1. a-Si3N4 with 4.3 NH2/nm² and 4.3 NH/nm², reaction NH2* + FC6H4NH2 → C6H5FN* + NH3, 1.16 nm² supercell, gas pressure 10 Pa: transition-state theory on rev-vdW-DF2//r2SCAN+rVV10 (remark: this method missed its lab check on sticking probabilities; its edge-sharing tetrahedra may be unusually reactive; one patch of a glass that a learned potential made; the adsorbed and transition states count from slightly different forms of the surface; the slab has a lower form; with estimated vibrations) log10 of the net rate per site in s⁻¹, ignoring competing reactions (150 °C) -12.3, log10 of the net rate per site in s⁻¹, ignoring competing reactions (250 °C) -10.2, log10 of the net rate per site in s⁻¹, ignoring competing reactions (350 °C) -8.8, log10 of the net rate per site in s⁻¹, ignoring competing reactions (450 °C) -7.8
2. Si(100)-(2×1) with two Cl per dimer, one on each dimer atom, reaction Cl* + SiH3Me → H* + SiH2MeCl (SiH3Me = methylsilane), 1.18 nm² supercell, gas pressure 10 Pa: transition-state theory on ωB97M-V//r2SCAN+rVV10 (remark: r2SCAN+rVV10 missed its lab check on sticking probabilities) log10 of the net rate per site in s⁻¹, ignoring competing reactions (150 °C) -15.8, log10 of the net rate per site in s⁻¹, ignoring competing reactions (250 °C) -12.7, log10 of the net rate per site in s⁻¹, ignoring competing reactions (350 °C) -10.5, log10 of the net rate per site in s⁻¹, ignoring competing reactions (450 °C) -8.9
3. hydroxylated m-ZrO2(-111) with 4.5 bridging OH/nm², reaction O-H* + HfCl4 → O-HfCl3* + HCl at a full inhibitor layer of (dimethylamino)trimethylsilane (bound by SiMe3(NMe2) + H* → SiC3H9* + C2H7N; 3.0 per nm²), 1.33 nm² supercell, gas pressure 10 Pa: transition-state theory on HSE06-D3(BJ)//r2SCAN+rVV10 (remark: not checked against measurements; a higher saddle may lie on the way; from a constrained structure, not a true saddle; the separated products may be too high; the true top may be higher; with estimated vibrations) log10 of the net rate per site in s⁻¹, ignoring competing reactions (150 °C) -17.7, log10 of the net rate per site in s⁻¹, ignoring competing reactions (250 °C) -13.9, log10 of the net rate per site in s⁻¹, ignoring competing reactions (350 °C) -11.3
4. a-SiO2 slab with 4.1 surface OH per nm², reaction [C4H9O3P]H* + Hf(OtBu)4 → [C4H9O3P]Hf(OtBu)3* + tBuOH (Hf(OtBu)4 = tetrakis(tert-butoxo)hafnium) at a full inhibitor layer of butylphosphonic acid (bound by BuPO3H2 + OH* → PC4H10O3* + H2O; 3.4 per nm²), 1.45 nm² supercell, gas pressure 10 Pa: transition-state theory on rev-vdW-DF2//r2SCAN+rVV10 (remark: not checked against measurements; a chelated product may be lower; crowded by its periodic images; from a constrained structure, not a true saddle; one patch of a glass that a learned potential made; the slab has a lower form; the top may be a constrained point on the way into the layer; with estimated vibrations) log10 of the net rate per site in s⁻¹, ignoring competing reactions (150 °C) -7.8, log10 of the net rate per site in s⁻¹, ignoring competing reactions (250 °C) -7.9, log10 of the net rate per site in s⁻¹, ignoring competing reactions (350 °C) -8.0
5. bare TiN(100), reaction RuO4 → RuO3* + O* at a full inhibitor layer of butanethiol (bound by BuSH → C4H9S* + ½ H2; 5.6 per nm²), less one molecule per cell,, 1.78 nm² cell, gas at 10 Pa: transition-state theory on r2SCAN+rVV10 (remark: not checked against measurements; from a constrained structure, not a true saddle; its electronic state is in doubt; the adsorbed precursor is ionized, so this holds only at about one per cell; the inhibitors move aside, over an unknown barrier; the reference layer relaxed to a lower form; the top may be a constrained point on the way into the layer; with estimated vibrations) log10 of the net rate per site in s⁻¹, ignoring competing reactions (150 °C) 4.0, log10 of the net rate per site in s⁻¹, ignoring competing reactions (250 °C) 3.5, log10 of the net rate per site in s⁻¹, ignoring competing reactions (350 °C) 3.1
6. amorphous Al2O3 with 7.2 OH per nm², carrying the product of O-H* + Mo(NMe2)4 → O-Mo(NMe2)3* + HNMe2, reaction Mo(NMe2)3* + H2 → MoH(NMe2)2* + HNMe2, 1.11 nm² cell, gas at 10 Pa: transition-state theory on rev-vdW-DF2//r2SCAN+rVV10 (remark: not checked against measurements; a spin crossing wasn't calculated; a structure isn't fully relaxed; its electronic state is in doubt; one patch of a glass that a learned potential made; the path was followed in a higher electronic state; the precursor's own reaction is doubtful; the slab has a lower form) log10 of the net rate per site in s⁻¹, ignoring competing reactions (150 °C) -5.5, log10 of the net rate per site in s⁻¹, ignoring competing reactions (250 °C) -3.4, log10 of the net rate per site in s⁻¹, ignoring competing reactions (350 °C) -2.4, log10 of the net rate per site in s⁻¹, ignoring competing reactions (450 °C) -1.6
7. clean Ru(0001), reaction [C5H6O2]H* + HfCpCl3 → [C5H6O2]Hf(C5H5)Cl2* + HCl (HfCpCl3 = trichloro(cyclopentadienyl)hafnium) at a full inhibitor layer of acetylacetone (enol) (bound by Hacac → C5H7O2* + ½ H2; 2.5 per nm²), 1.57 nm² supercell, gas pressure 10 Pa: transition-state theory on optB88-vdW//r2SCAN+rVV10 (remark: not checked against measurements; from a constrained structure, not a true saddle; the products lie above the transition state; with estimated vibrations) log10 of the net rate per site in s⁻¹, ignoring competing reactions (150 °C) -0.2, log10 of the net rate per site in s⁻¹, ignoring competing reactions (250 °C) -0.2, log10 of the net rate per site in s⁻¹, ignoring competing reactions (350 °C) -0.3
8. a-WO3 surface (4.1 OH nm⁻²) representing the native oxide of tungsten, reaction BuSH → SBu* + H* (by S-H scission; BuSH = butanethiol), 1.46 nm² supercell, gas pressure 10 Pa: transition-state theory on HSE06-D3(BJ)//r2SCAN+rVV10 (remark: r2SCAN+rVV10 missed its lab check on sticking probabilities; one patch of a glass that a learned potential made; the product can fall back, so it assumes a further step that takes 1 s; with estimated vibrations) log10 of the net rate per site in s⁻¹, ignoring competing reactions (150 °C) -9.6, log10 of the net rate per site in s⁻¹, ignoring competing reactions (250 °C) -10.3, log10 of the net rate per site in s⁻¹, ignoring competing reactions (350 °C) -10.8, log10 of the net rate per site in s⁻¹, ignoring competing reactions (450 °C) -11.1
9. bare W(110), reaction C5H7O2* + H2O → Hacac + OH* at a full inhibitor layer of acetylacetone (enol) (bound by Hacac → C5H7O2* + ½ H2; 2.7 per nm²), 1.48 nm² cell, gas at 10 Pa: transition-state theory on optB88-vdW//r2SCAN+rVV10 (remark: r2SCAN+rVV10 missed its lab check on layers' densities and losses; the loss may only thin the layer) log10 of the net rate per site in s⁻¹, ignoring competing reactions (150 °C) -16.8, log10 of the net rate per site in s⁻¹, ignoring competing reactions (250 °C) -11.9, log10 of the net rate per site in s⁻¹, ignoring competing reactions (350 °C) -8.6, log10 of the net rate per site in s⁻¹, ignoring competing reactions (450 °C) -6.2
10. amorphous HfO2 with 6.7 OH per nm², reaction O-H* + IMe → O* and (IMe·H)* (IMe = 1,3-dimethylimidazol-2-ylidene), 1.19 nm² cell, gas at 10 Pa: transition-state theory on HSE06-D3(BJ)//r2SCAN+rVV10 (remark: r2SCAN+rVV10 missed its lab check on sticking probabilities; no saddle was found; one patch of a glass that a learned potential made; the product can fall back, so it assumes a further step that takes 1 s) log10 of the net rate per site in s⁻¹, ignoring competing reactions (150 °C) -3.1, log10 of the net rate per site in s⁻¹, ignoring competing reactions (250 °C) -2.4, log10 of the net rate per site in s⁻¹, ignoring competing reactions (350 °C) -2.3, log10 of the net rate per site in s⁻¹, ignoring competing reactions (450 °C) -3.5
11. clean Cu(111), reaction HfCp(NMe2)3 → C11H22HfN3* + H* (by C-H scission; HfCp(NMe2)3 = (cyclopentadienyl)tris(dimethylamido)hafnium) at a full inhibitor layer of 1-hexyne (bound by BuCCH → C6H9* + ½ H2; 6.1 per nm²), 1.48 nm² supercell, gas pressure 10 Pa: transition-state theory on r2SCAN+rVV10 (remark: not checked against measurements; a surface atom is drawn up, over an unknown barrier; from a constrained structure, not a true saddle; the final products' energy is unknown; with estimated vibrations) log10 of the net rate per site in s⁻¹, ignoring competing reactions (150 °C) -53.3, log10 of the net rate per site in s⁻¹, ignoring competing reactions (250 °C) -43.6, log10 of the net rate per site in s⁻¹, ignoring competing reactions (350 °C) -37.0
12. bare Mo(110), reaction HCOOH → CHO2* + H* (by C-H scission), 1.12 nm² cell, gas at 10 Pa: transition-state theory on rev-vdW-DF2//r2SCAN+rVV10 (remark: this method missed its lab check on sticking probabilities) log10 of the net rate per site in s⁻¹, ignoring competing reactions (150 °C) 4.6, log10 of the net rate per site in s⁻¹, ignoring competing reactions (250 °C) 4.5, log10 of the net rate per site in s⁻¹, ignoring competing reactions (350 °C) 4.5, log10 of the net rate per site in s⁻¹, ignoring competing reactions (450 °C) 4.5
13. a-TiO2 slab with 4.1 surface OH per nm², reaction O-H* + Hf(NMe2)4 → O-Hf(NMe2)3* + HNMe2 (Hf(NMe2)4 = tetrakis(dimethylamido)hafnium) at a full inhibitor layer of bis(dimethylamino)dimethylsilane (bound by SiMe2(NMe2)2 + H* → SiC4H12N* + C2H7N; 2.0 per nm²), 1.46 nm² supercell, gas pressure 10 Pa: transition-state theory on rev-vdW-DF2//r2SCAN+rVV10 (remark: not checked against measurements; from a constrained structure, not a true saddle; one patch of a glass that a learned potential made; the true top may be higher; with estimated vibrations) log10 of the net rate per site in s⁻¹, ignoring competing reactions (150 °C) -6.7, log10 of the net rate per site in s⁻¹, ignoring competing reactions (250 °C) -6.6, log10 of the net rate per site in s⁻¹, ignoring competing reactions (350 °C) -6.5
14. OH-covered Cu2O(100) (5.6 bridging OH per nm²), a model for native Cu oxide, reaction HfCl4 → HfCl3* + Cl* at a full inhibitor layer of acetylacetone (enol) (bound by Hacac + OH* → C5H7O2* + H2O; 2.8 per nm²), 1.43 nm² supercell, gas pressure 10 Pa: transition-state theory on optB88-vdW//r2SCAN+rVV10 (remark: not checked against measurements; from a constrained structure, not a true saddle; in the adsorbed product the ligand only bridges to the surface; the product can fall back, so it assumes a further step that takes 1 s; the top may be a constrained point on the way into the layer; with estimated vibrations) log10 of the net rate per site in s⁻¹, ignoring competing reactions (150 °C) -4.9, log10 of the net rate per site in s⁻¹, ignoring competing reactions (250 °C) -6.3, log10 of the net rate per site in s⁻¹, ignoring competing reactions (350 °C) -7.3
15. (2×1)-reconstructed Si0.5Ge0.5(100) with each dimer atom capped by one H, reaction Ge-H* + Ru(tmm)(CO)3 → Ge-Ru(CO)3(tmm·H)* (Ru(tmm)(CO)3 = tricarbonyl(trimethylenemethane)ruthenium), 1.22 nm² supercell, gas pressure 10 Pa: transition-state theory on HSE06-D3(BJ)//r2SCAN+rVV10 (remark: r2SCAN+rVV10 missed its lab check on sticking probabilities; from a constrained structure, not a true saddle; one random arrangement of the alloy; with estimated vibrations) log10 of the net rate per site in s⁻¹, ignoring competing reactions (150 °C) -12.6, log10 of the net rate per site in s⁻¹, ignoring competing reactions (250 °C) -10.4, log10 of the net rate per site in s⁻¹, ignoring competing reactions (350 °C) -8.8, log10 of the net rate per site in s⁻¹, ignoring competing reactions (450 °C) -7.6